Simulation summary

breaking of the Si-Si bond by HF in aqueous solution (SiGe modeled as the cluster Si(OH)3-Si(GeH3)3), 3 further explicit waters, etchant at 1 mol/L, associative path; LC-ωPBE-D3(BJ)/SMD//B3LYP-D4 (remark: this method missed its lab check); Δ‡G at 25 °C (greatest increase from the reactants or any preceding local minimum) 80.2 kJ/mol; log10 of the pseudo-first-order Eyring rate constant per bond in s⁻¹ at 25 °C and 1 mol/L etchant -1.3
aqueous cleavage of the Ge-Si bond of Ge(OH)-Si at a corner of a ten-atom cage cut from silicon and capped with H, as on a (111) face, with Si elsewhere (a cluster model of SiGe) by HF, 3 further explicit waters, etchant at 1 mol/L, an alternative to the lowest path found, direct path with no adduct; ωB97M-V/SMD//B3LYP-D4 (remark: this method missed its lab check; rough, as a constrained structure stands in for a saddle; ωB97M-V's barriers for Ge and SiGe are far above those from measured etch rates); Δ‡G at 25 °C (greatest increase from the reactants or any preceding local minimum) 153.2 kJ/mol
aqueous-phase Si-N cleavage by HF + HCl in Si(NHSiH3)2(NH2)-NHSiH3 (SiN cluster model), 3 further explicit waters, etchant at 1 mol/L, its parts already together, associative path; ωB97M-V/SMD//B3LYP-D4 (remark: this method missed its lab check; ωB97M-V's Si-N barriers are far below those from measured etch rates); Δ‡G at 25 °C (greatest increase from the reactants or any preceding local minimum) 25.5 kJ/mol; per-bond log10 TST rate (rate in s⁻¹) for 1 M preassociated etchant at T = 25 °C 8.3
F⁻ attack with NH4⁺ on the Ge-Ge bond of GeH2(OH)-GeH3 in aqueous solution (germanium cluster model), 3 further explicit waters, etchant at 1 mol/L, its parts already together, an alternative to the lowest path found, direct path with no adduct; PBE0-D3(BJ)/SMD//B3LYP-D4 (remark: this method missed its lab check; ωB97M-V's barriers for Ge and SiGe are far above those from measured etch rates); Δ‡G at 25 °C (greatest increase from the reactants or any preceding local minimum) 123.2 kJ/mol